DFT results

- Ba6ZrO8 (barium zirconium oxide) in I4/mmm, #139: DFT (r2SCAN) density ρ 5.88 g/cm^3, signed distance to the hull of all other phases (positive above) 24 meV per atom, cohesive energy E_c 5.73 eV/atom
- HfTiSi (hafnium titanium silicide) in I4/mmm, #139, treated as non-magnetic: DFT (r2SCAN) density ρ 8.25 g/cm^3, cohesive energy E_c 6.00 eV/atom, density of states at the Fermi energy 0.873 per eV per atom
- CaPd4Sb2 (calcium palladium antimonide) in P4_2/mnm, #136: DFT (r2SCAN) density ρ 8.61 g/cm^3, signed distance to the hull of all other phases (positive above) 27 meV per atom, cohesive energy E_c 4.03 eV/atom, density of states at the Fermi energy 0.50 per eV per atom
- TlBiTe2 in R-3m: r2SCAN+rVV10 density ρ 7.97 g/cm^3, signed distance to the hull of all other phases (positive above) -37 meV per atom, cohesive energy E_c 2.80 eV/atom; vs measured: density 8.06 g/cm³
- Sc4TeS2 in Cmcm, #63: DFT (PBEsol) density ρ 4.48 g/cm^3, signed distance to the hull of all other phases (positive above) 17 meV per atom, density of states at the Fermi energy 0.59 per eV per atom
- PbEr2I2 (lead erbium iodide) in R-3m, #166: HSE06+D3 density ρ 8.08 g/cm^3, signed distance to the hull of all other phases (positive above) 15 meV per atom
- CdPuO4 (cadmium plutonium oxide) in C2/m, #12: DFT (r2SCAN) density ρ 9.36 g/cm^3, signed distance to the hull of all other phases (positive above) 66 meV per atom, cohesive energy E_c 4.76 eV/atom
- Mn3Al5 in P4/mmm: DFT (r2SCAN) density ρ 4.37 g/cm^3, signed distance to the hull of all other phases (positive above) 47 meV per atom, cohesive energy E_c 3.69 eV/atom, density of states at the Fermi energy 0.32 per eV per atom
- AgZnInSe3 in C2221: DFT (r2SCAN) density ρ 5.56 g/cm^3, signed distance to the hull of all other phases (positive above) 16 meV per atom, cohesive energy E_c 3.01 eV/atom
- LaYO2(O2) in P2_1/m, #11: DFT (r2SCAN) density ρ 5.17 g/cm^3, signed distance to the hull of all other phases (positive above) 151 meV per atom, cohesive energy E_c 6.27 eV/atom
- NdIr2B2 (neodymium iridium boride) in Fddd, #70: DFT (r2SCAN) density ρ 12.17 g/cm^3, signed distance to the hull of all other phases (positive above) -61 meV per atom, density of states at the Fermi energy 0.40 per eV per atom
- marcasite-type osmium diphosphide: r2SCAN+rVV10 density ρ 9.50 g/cm^3, signed distance to the hull of all other phases (positive above) -130 meV per atom, cohesive energy E_c 5.84 eV/atom; vs measured: density 9.531 g/cm³ (300 K)
- ZrZn2Sn in P4/mmm: DFT (r2SCAN) density ρ 7.80 g/cm^3, signed distance to the hull of all other phases (positive above) -5 meV per atom, density of states at the Fermi energy 0.26 per eV per atom
- Fe11O12 (iron oxide) in P-1, #2: r2SCAN+U+rVV10 density ρ 5.69 g/cm^3, signed distance to the hull of all other phases (positive above) 34 meV per atom
- Nb-Co-Ga compound NbCo47Ga16 in Fmm2, #42: DFT (r2SCAN) density ρ 8.88 g/cm^3, signed distance to the hull of all other phases (positive above) 20 meV per atom, cohesive energy E_c 4.37 eV/atom, density of states at the Fermi energy 0.63 per eV per atom
- Ca-Au-Zn compound Ca2AuZn5 in Cmcm, #63: DFT (r2SCAN) density ρ 6.41 g/cm^3, signed distance to the hull of all other phases (positive above) 28 meV per atom, cohesive energy E_c 2.25 eV/atom, density of states at the Fermi energy 0.43 per eV per atom